monoclinic Y3Pd3Ga (C2/m) by DFT-r2SCAN → average volume per atom 21 Å³ per atom
tetragonal Ag2Au9Sb (P4/mmm) by DFT-r2SCAN → calculated energy gap 0.0 eV
triclinic MgCd2(PO4)2 (P-1) by DFT-r2SCAN → electron effective mass m* 0.45 m_e
tetragonal CaRu2SiAs (I4mm) by DFT-r2SCAN → number of 4d electrons per ruthenium atom in filled states 7.6, ruthenium 4d band centre (filled states only, Fermi level at zero) -2.45 eV, number of 3p electrons per silicon atom in filled states 2.8, silicon 3p band centre (filled states only, Fermi level at zero) -3.62 eV, number of 4s electrons per arsenic atom in filled states 1.6, arsenic 4s band centre (filled states only, Fermi level at zero) -12.12 eV
orthorhombic La2YSbO7 (Imma) by DFT-r2SCAN → electron effective mass m* 0.57 m_e
KAlF4 (P4/mmm) by r2SCAN+SOC → spin-splitting energy ΔE (VB) 0.00 meV, valence-band spin-splitting constant 0.00 eV Å, conduction-band spin splitting 0.00 meV, conduction-band spin-splitting coefficient α 0.00 eV Å
tetragonal MgCr2Pd9 (P4/mmm) by DFT-r2SCAN → ΔH_f -0.3 eV/atom
orthorhombic Mg2Pt3Si5 (Cmc2_1) by DFT-r2SCAN → reflectivity (450 nm) 47 %, reflectivity (550 nm) 48 %, reflectivity (633 nm) 49 %, reflectivity (650 nm) 50 %
tetragonal InGa2Bi2 (P4/mbm) by r2SCAN+rVV10 → elastic shear modulus 13.3 GPa, Young's modulus 36.5 GPa, Poisson ratio (ν) 0.37, density ρ 8.74 g cm⁻³, bulk modulus B 46.2 GPa, A^U 1.0
orthorhombic Mg6Au5Ge (Cmmm) by DFT-r2SCAN → ⟨q_Bader⟩(Mg) 1.62 e, ⟨q_Bader⟩(Au) -1.68 e, ⟨q_Bader⟩(Ge) -1.33 e
SrY3Ir8 (R3m) by DFT-r2SCAN → average volume per atom 18 Å³ per atom
cubic Ba2BiIrO6 (Fm-3m) by DFT-r2SCAN → reflectivity (450 nm) 32 %, reflectivity (550 nm) 26 %, reflectivity (633 nm) 22 %, reflectivity (650 nm) 22 %